First-principles data

Formula	Space group	Case	Theory	Remark	Volume [Å³ per atom]
Na2CdSiSeS3	Cmm2, #35	-	r²SCAN	-	21.6
Hf2PdAs4	P-4m2, #115	-	r²SCAN	-	18.6
Cr3Mo3Si2	R-3, #148	under an applied pressure of 5 GPa	SevenNet-0 (machine-learned potential)	-	13.1
CrVNbN3	I4mm, #107	-	SevenNet-0 (machine-learned potential)	doubtful: it relaxed to a cell whose proportions differ from the given one's by over 8%	9.8
MgHgZnSe3	P6_3mc, #186	under an applied pressure of 6 GPa	HSE06	-	24.0
Y3Pt	Cmcm, #63	under an applied pressure of 6 GPa	r²SCAN	-	25.1
Cu7In	Fm-3m, #225	-	LDA	-	12.1
Zn2SeO	P-4m2	-	HSE06	-	16.6
UCoAl	P-62m, #189	(0001) biaxial strain, ε = +0.75%	PET-OMat-S (machine-learned potential)	-	16.7
AsS2	C2/m, #12	-	rev-vdW-DF2	-	20.6
Ga2Al2N3P	R3m	-	GGA-PBEsol	-	12.8
BaMn2As2O	P4/mmm, #123	FM configuration	GGA-PBEsol	-	17.5
Ti6CrSb2	Amm2, #38	under an applied pressure of 12 GPa	PET-OMAD-S (machine-learned potential)	-	15.7
CsRbLa2O4	P-6m2, #187	-	LAK	-	21.0
CABB double perovskite	-	under an applied pressure of 1.5 GPa	GGA-PBEsol	-	33.3
TiMoGe	Pnma, #62	-	r²SCAN	-	15.8